DFT results

InSbTeO6 [No. 149] | hybrid DFT (HSE06) (remark: doubtful: two programs disagree under PBEsol) | cell parameter along the c axis: 6.314 angstrom
strontium carbonate [No. 160], -2.25% biaxial strain in the (11-20) plane | hybrid DFT (HSE06) | cell parameter along the c axis: 8.424 angstrom | volumetric mass density: 3.857 g/cm3 | mean nearest-neighbour distance: 1.527 angstrom | min. Sr–1NN distance: 2.509 angstrom | longest Sr bond length in the first coordination shell: 2.754 angstrom | strain along the (11-20) plane normal: 1.274 %; vs measured: unstrained SrCO3 (strontianite, Pnma): density 3.736 g/cm³ (298 K)
CaPdAlSi2 [No. 119], +2.4% biaxial strain in the (100) plane | DFT (r2SCAN) | cell parameter along the c axis: 10.78 angstrom | volumetric mass density: 4.215 g/cm3 | mean nearest-neighbour distance: 2.590 angstrom | min. Ca–1NN distance: 3.129 angstrom | longest Ca bond length in the first coordination shell: 3.429 angstrom | strain along the (100) plane normal: -1.642 %
Ca3Zn2Ga [No. 123], +0.5% biaxial strain in the (100) plane | DFT (r2SCAN) | cell parameter along the c axis: 11.15 angstrom | volumetric mass density: 3.625 g/cm3 | mean nearest-neighbour distance: 3.163 angstrom | min. Ga–1NN distance: 3.169 angstrom | longest Ga bond length in the first coordination shell: 3.169 angstrom | strain along the (100) plane normal: -0.387 %